Computed values

Q: What does r²SCAN+rVV10 on rev-vdW-DF2 geometries give for an ordered monolayer of the phosphonic acid C12H27O3P (R-PO(OH)2 → RPO3* + H2, R = dodecyl) on clean Au(111) (4.58 molecules/nm², 1 per cell) (remark: not checked against measurements; without the herringbone reconstruction)?
A: The average reaction energy per adsorbate (uncoated surface and gas as reference, negative = favourable) is 0.26 eV and the work function Φ of the uncoated substrate is 5.25 eV.

Task: estimate the PBE0-D3(BJ)/SMD//B3LYP-D4 result for the cleavage of the Si-O bond in the hydrogen silsesquioxane model cluster SiH(OSiH3)2-OSiH3 by aqueous HF (extra explicit waters: 3, etchant: 1 M, mechanism: associative) (remark: this method missed its lab check).
Answer: largest free energy barrier at 25 °C measured from the reactants or any preceding minimum 63.5 kJ mol⁻¹ and lg(k/s⁻¹) per bond from Eyring theory at 25 °C and c(etchant) = 1 mol/L 1.7

Task: estimate the PBEsol (partly with r²SCAN force constants) + T-matrix and Boltzmann transport result for Te on C's site in 4H-SiC in P63mc (4H polytype, quasi-cubic (k) C site, charge +2, no free-carrier scattering, 1e20 defects/cm³, averaged over directions) (remark: the same calculation in r2SCAN missed its lab check on dopants that give free carriers; the defect's scattering is probably a little low; from a small supercell, whose images affect the defect strongly).
Answer: κL reduction at 300 K 69 % and 300 K thermal resistivity rise due to defects 5.2 m K/kW

Task: estimate the ωB97M-V/SMD//B3LYP-D4 result for aqueous Si-N bond scission in Si(NHSiH3)(NH2)2-NH2 (a cluster representing silicon nitride) by HF in the presence of H3O⁺ (microsolvated by 3 additional H2O, c(preassociated etchant) = 1 mol/L, associative path) (remark: this method missed its lab check).
Answer: ΔG of the reactant complex vs. separated reactants (25 °C) -35.1 kJ mol⁻¹, first transition-state free energy referenced to the reactants at infinite separation (silicon–oxygen bond formation, 25 °C) -27.5 kJ mol⁻¹, ΔG for forming the first intermediate, an adduct, from the separate reactants at 25 °C -54.9 kJ mol⁻¹, Gibbs free energy change from the separated reactants to the second intermediate, an adduct, at 25 °C -83.7 kJ mol⁻¹, ΔG(separated reactants → TS3) at 25 °C with 2 H transfers in TS3 -67.0 kJ mol⁻¹ and Gibbs energy of the third reaction intermediate (adduct) minus the summed Gibbs energies of the individual reactants at 25 °C -100.7 kJ mol⁻¹

Q: What does PBEsol give for 2-atom Ti cluster on the Mo(110) surface (lowest-energy structure found, unreacted with the surface) (remark: the same calculation in r2SCAN+rVV10 missed its lab check)?
A: The cluster binding energy per atom vs. separated adatoms on the surface (positive = bound) is 0.20 eV, the binding energy of one atom to the rest of the adsorbed cluster, relative to an isolated adatom (positive if bound) is 0.39 eV, the formation energy per atom relative to the bulk metal is -0.02 eV and the binding energy per atom relative to free atoms (positive = bound) is 5.84 eV.

Q: What does rev-vdW-DF2 give for the band of the Si-H stretch of SiH bonded to Si (one mode per cell) at the reacting site after the step SiH2Cl* → SiH* + HCl(g) (at two bonded surface atoms (Si-SiH2Cl and Si-H)) on otherwise H-terminated Si(110) (slab model with a cell area of 1.3 nm²) (remark: the product may have lower forms)?
A: The mean bond length ⟨r⟩ of the stretching bonds is 1.539 Å.

Q: What does HSE06 ΔSCF on r²SCAN+rVV10 geometries give for a surface N atom (bonded to H and Si, and to Hf of the adsorbate; accepting an H bond from N, donating an H bond to N; 0.1 Å above the adsorbate-free surface's top heavy atom) beside the adsorbed product of the step N-Hf(C5H5)(NMe2)2* + N2H4 → N-Hf(C5H5)(NMe2)(NHNH2)* + HNMe2 (earlier: HfCp(NMe2)3 binds at N-H and loses NMe2 as HNMe2) on β-Si3N4(0001) surface with 6.0 NH2 and 6.0 NH groups per nm² (coverage = 0.67/nm2) (remark: its lab check passed, but had no case like this; the product may have lower forms)?
A: The N 1s core-level binding energy (CLBE, from the surface's pre-adsorption vacuum level, aligned to one measured peak) is 400.36 eV and the N 1s binding energy shift relative to the substrate peak is -0.08 eV.

Task: estimate the r²SCAN+rVV10 result for MeSH adsorbed on Ru(0001), with a quarter layer of O in hcp hollows (2×2) (coverage 0.99 per nm², intact).
Answer: shortest adsorbate–surface S–Ru distance 2.39 Å, shortest S-H···O hydrogen bond length, from adsorbate H to acceptor O 2.23 Å, maximum adsorption-induced S–H bond length change 0.010 Å, maximum adsorption-induced S–C bond length change 0.006 Å and maximum adsorption-induced C–H bond length change 0.001 Å

Q: What does LAK on r²SCAN geometries give for a Ga atom (neighbours O at 1.78, 1.86 and 1.90 Å; H at 1.60 Å; nearest metal Zn at 3.02 Å; 1.6 Å from the defect) at an O vacancy holding one H (charge +1; as H on metal; the missing O was bonded to 2 In and 2 Ga; nearest metals Ga at 1.9 Å, In at 2.2 Å, Ga at 2.6 Å, In at 2.8 Å and In at 3.5 Å) in melt-quenched amorphous InGaZnO4 (quench rate 270 K/ps) (remark: such values missed their lab check; a learned potential made the glass)?
A: The gallium-71 quadrupolar coupling C_Q is -25.1 MHz and the quadrupolar asymmetry is 0.54.

Q: What does HSE06 give for an H interstitial near the Al2O3/GaN(0001) interface (3.7 Å inside the amorphous Al2O3 from interface 1, where it meets the Ga face (0001) of GaN, charge +1 geometry bonded to 1 O, charge -1 geometry bonded to 1 Al) (remark: one site in one model)?
A: The total spin magnetisation in charge state -1 is 0.00 Bohr magnetons, the nearest-neighbor distance of the H atom, to Al, charge state -1 is 1.686 Å and the IAO charge of the H atom, charge state -1 is -0.29 e.

Task: estimate the harmonic transition-state theory on rev-vdW-DF2 result for the reaction H2O* → OH* + H* on N-terminated ε-TaN(10-11) (remark: this method missed its lab check on barriers).
Answer: 200 °C forward rate constant, log10(k/s⁻¹) 11.7, 300 °C forward rate constant, log10(k/s⁻¹) 11.8, 400 °C forward rate constant, log10(k/s⁻¹) 11.9, log₁₀(k_−1/s⁻¹), reverse step, per site with θ = 1 for each reacting adsorbate, T = 300 °C -4.1 and log10 of the reaction probability per incident gas molecule at 300 °C 0.0

Task: estimate the rev-vdW-DF2 result for Ti in place of one Al atom in the top plane of the Al/Co-terminated CoAl(110) surface (remark: this method missed its lab check on pure metals).
Answer: reaction energy ΔE for host + Ti(s) → Ti-substituted host + Al(s) 0.05 eV and E_seg (vs. equivalent site 4.1 Å deep, negative when this site is preferred) 0.12 eV

Task: estimate the r2SCAN result for a Zn atom (bonded to 5 O; 3.16 Å from the defect) at interstitial H (charge -1; as H on metal; nearest metals In at 1.8 Å, In at 2.1 Å, Zn at 2.5 Å, Ga at 2.5 Å and Zn at 3.2 Å) in amorphous oxide with a metal composition of In:Ga:Zn = 4:2:3 (remark: not checked against measurements; a learned potential made the glass; usually not the lowest form at this charge; without the cell's charged background, about 0.2 eV higher per unit of positive charge; with the core hole its sign may differ).
Answer: initial-state zinc 1s core-electron binding energy minus its mean value in the film without defects -0.64 eV and initial-state contribution to the Zn 1s binding energy shift, referenced to the same atom with no defect present 0.23 eV

Q: What does scalar-relativistic CCSD(T) give for a pair of neutral K and Au atoms in vacuum (vs. Ecm, classical scattering on the repulsive part of V(r), lowest state found) (remark: not checked against measurements)?
A: The σm at 100 eV is 4.43 Å², the σm at 300 eV is 2.76 Å² and the σm at 1000 eV is 1.52 Å².

Q: What does scalar-relativistic MP2 give for a pair of neutral H and Fe atoms in vacuum (lowest electronic state found, relative to the separated-atom limit) (remark: not checked against measurements)?
A: The interatomic potential energy U(r) at r = 0.05 Å is 5223.8 eV, the interatomic potential energy U(r) at r = 0.07 Å is 3308.7 eV, the interatomic potential energy U(r) at r = 0.1 Å is 1960.5 eV, the interatomic potential energy U(r) at r = 0.125 Å is 1384.4 eV, the interatomic potential energy U(r) at r = 0.15 Å is 1028.2 eV and the interatomic potential energy U(r) at r = 0.2 Å is 618.0 eV.

Task: estimate the binary-encounter-Bethe (BEB) theory on Hartree-Fock orbitals with an ωB97M-V threshold result for gaseous NbOBr (name: bromooxoniobium) (remark: not checked against measurements; Hartree-Fock's electronic state may differ from DFT's).
Answer: peak value of the total electron ionisation cross-section Q_ion 10.2 Å² and E(σ_max) for electron-impact ionization 69 eV

Q: What does PBEsol ΔSCF on HSE06 geometries give for the mean line of the regular N atoms inside the Al0.5Ga0.5N in a stack of pseudomorphic Al0.5Ga0.5N/GaN(0001) (remark: one small model of the interface; the alloy is an ordered stand-in; includes this model's interface dipole)?
A: The binding energy Eb of nitrogen 1s electrons from the top of the GaN valence band, anchored to one experimental line is 396.04 eV.

Q: What does a collision-limit estimate on CCSD(T)//PBE0-D3(BJ) give for the gas-phase reaction GeCl3(NH2) → GeCl3 + NH2 (remark: not checked against measurements)?
A: The log10 of the upper limit to the high-pressure-limit rate constant (s⁻¹) at 200 °C is -21.2, the log10 of the upper limit to the high-pressure-limit rate constant (s⁻¹) at 300 °C is -14.4 and the log10 of the upper limit to the high-pressure-limit rate constant (s⁻¹) at 400 °C is -9.6.

Task: estimate the LAK on r²SCAN geometries result for an O atom (bonded to 3 In and 1 Ga at 1.85 to 2.30 Å) in In-Ga-O in the amorphous phase (In:Ga at. ratio 3:1) (defect-free, melt-quenched sample 4) (remark: such values missed their lab check; a learned potential made the glass).
Answer: ¹⁷O quadrupole coupling C_Q (eQV_zz/h) 2.21 MHz

Q: What does PBE0-D3(BJ)/SMD//B3LYP-D4 with 12 explicit outer waters give for [Sb(OH)3](aq) + HF ⇌ [SbF(OH)2(H2O)](aq) (remark: not checked against measurements, and ωB97M-V/SMD's mean absolute error on binding constants is 1.8 log units)?
A: The log K at 25 °C is 1.9.

Q: What does LDA on r²SCAN+rVV10 geometries give for a missing O atom at the (010) 180° domain wall of ferroelectric orthorhombic Hf0.5Zr0.5O2 (space group Pca2₁) (wall propagation with each O staying in its own cation tetrahedron, tetragonal mode unflipped, zero polar-layer shift, (001)-layered cations, defect charge 0, 3-fold O site at (0.25, 0.75, 0.25) of the nonpolar prototype cell, areal defect density 1/(53 Å²)) (remark: not checked against measurements)?
A: The activation energy for the domain wall to step through the defect (easier direction) is 0.031 eV, the energy barrier for the domain wall to step through the defect in the harder direction is 0.037 eV, the overall energy barrier for the domain wall to pass the defect, easier direction is 0.133 eV, the overall energy barrier for the domain wall to pass the defect, harder direction is 0.140 eV and the barrier to domain-wall motion in the defect-free reference, same wall area is 0.080 eV.

Task: estimate the PBEsol on r²SCAN+rVV10 geometries result for a substrate-free ZrO2 film with a thickness of 8 cation layers, cut parallel to the (011) plane of the polar Pca21 crystal (polar axis along c, 1×2 cell, F⁻ adsorption on the positive face and F-for-O substitution on the negative face, 1 of each per 76 Å² cell) (remark: not checked against measurements; includes the effect of the field from its faces' net charge; it may have no barrier to the lower form; rough, as the bare film leaves this phase; only metastable).
Answer: per-pair energy of placing charges on the bare film's surfaces by reaction with HF and elimination of H2O (negative means energetically favourable) -0.192 eV

Task: estimate the LAK on r²SCAN geometries result for an O atom (bonded to 2 In, 1 Ga and 1 Zn; 3.44 Å from the defect) at an O vacancy (charge +2; the missing O was bonded to 1 In and 3 Zn; nearest metals Zn at 2.2 Å, Zn at 2.6 Å, In at 2.7 Å, Zn at 2.7 Å and Zn at 3.3 Å) in amorphous oxide with a metal composition of In:Ga:Zn = 3:1:1 (remark: such values missed their lab check; a learned potential made the glass).
Answer: ¹⁷O quadrupole coupling C_Q (eQV_zz/h) 2.51 MHz

Q: What does transition-state theory on HSE06-D3(BJ)//r²SCAN+rVV10 with a ωB97M-V cluster correction give for the reaction Si4H10(g) → Si2H5* + Si2H5* (dissociative adsorption) at two bonded surface atoms (bare Ge and bare Ge) on otherwise H-covered Ge(110) (1.36 nm² cell) (remark: r2SCAN+rVV10 missed its lab check on barriers)?
A: The common logarithm of the rate constant in s⁻¹ for the adsorbed reactant to cross the barrier at 300 °C is 3.6, the common logarithm of the rate constant in s⁻¹ for the adsorbed reactant to cross the barrier at 400 °C is 4.9 and the common logarithm of the rate constant in s⁻¹ for the adsorbed reactant to cross the barrier at 500 °C is 5.9.